{"formula": "diamond cubic Si", "case": "B-Ga pair (B_Si–Ga_Si), charge -1, spin 1/2, about C3v symmetry, nucleus: Si with 4 Si at 2.36 Å, 6.47 Å from the atom with the most spin, mean of 3 alike", "xc": "PBEsol on HSE06 geometries", "remark": "probably depends on the cell's size", "Voronoi spin population of the atom [electrons]": 0.010}
{"formula": "4H-SiC", "case": "B-B pair (B_C–B_C), 4H polytype, charge +1, spin 1/2, on the quasi-cubic site of C and the quasi-cubic site of C, about C1 symmetry, nucleus: C with 4 Si at 1.84 to 1.91 Å, 3.12 Å from the atom with the most spin", "xc": "r2SCAN on HSE06 geometries", "remark": "probably depends on the cell's size", "Voronoi spin population of the atom [electrons]": 0.044}